wurtzite Zn₀.₆₇Mg₀.₃₃O with lanthanum substituted on 8.33% of cation sites and a compensating cation-vacancy concentration of 4.17% of cation sites, stress-free, one quasi-random Zn26Mg16La4O48 cell | r2SCAN+rVV10 | V per cation: 24.21 Å³ | ratio of the c to the a lattice parameter: 1.593 | average internal cell parameter u, in units of c: 0.3864
wurtzite AlN with Ca on 8.33% of the cation sites and Ge on 8.33% of the cation sites, stress-free, one quasi-random Al40Ca4Ge4N48 cell, uniform polarization reversal through the layered hexagonal structure | r2SCAN+rVV10 | V‡ per cation site: 20.63 Å³ | c/a ratio at the transition state: 1.280 | computed band gap (at the transition state): 2.66 eV
AlN:Ca,O (rock salt, Ca cation fraction 4.17%, O anion fraction 4.17%), stress-free, one quasi-random Al46Ca2N46O2 cell | r2SCAN+rVV10 | V per cation: 16.89 Å³
polar orthorhombic (Pca21) ZrO2, (111) film at +2% biaxial strain, uniform polarization reversal through the tetragonal structure | r2SCAN+rVV10 | V‡ per cation site: 34.50 Å³ | computed band gap (at the transition state): 4.62 eV
Mg-substituted wurtzite AlN, 12.5% on cation sites, with 4.17% of N sites vacant to compensate, stress-free, one quasi-random Al42Mg6N46 cell | r2SCAN+rVV10 | V per cation: 21.45 Å³ | ratio of the c to the a lattice parameter: 1.589 | average internal cell parameter u, in units of c: 0.3873
calcium-doped wurtzite ZnO (8.33% of cation sites), (0001) film at -3% biaxial strain, one quasi-random Zn44Ca4O48 cell | r2SCAN+rVV10 | V per cation: 23.48 Å³ | ratio of the c to the a lattice parameter: 1.698 | average internal cell parameter u, in units of c: 0.3665 | average in-plane stress (positive = tensile, negative = compressive): -5.9 GPa
lutetium-doped wurtzite GaN (50% of cation sites), stress-free, one quasi-random Ga24Lu24N48 cell, uniform polarization reversal through the layered hexagonal structure | r2SCAN+rVV10 | V‡ per cation site: 26.50 Å³ | c/a ratio at the transition state: 1.299 | computed band gap (at the transition state): 1.44 eV
polar orthorhombic (Pca21) Hf0.5Zr0.5O2 with Y on 6.25% of the cation sites and compensating vacancies on 1.56% of the O sites, (001) film at -2% biaxial strain, one quasi-random Hf15Zr15Y2O63 cell, uniform polarization reversal with oxygen crossing the cation planes, through Pbcm | r2SCAN+rVV10 | V‡ per cation site: 32.64 Å³ | computed band gap (at the transition state): 3.80 eV